Calculated properties

At the PBEsol on HSE06 geometries level, the vacancy–aluminum complex (Va_Ga–Al_Ga) in wurtzite GaN (P6_3mc) (charge 0, spin 3/2, about Cs symmetry, nucleus: Ga with 4 N at 1.93 to 1.95 Å, 1.93 Å from the atom with the most spin, mean of 2 alike) shows an e²qQ/h for ⁶⁹Ga of -7.50 MHz and a net spin within the atom's Voronoi cell of 0.001 electrons.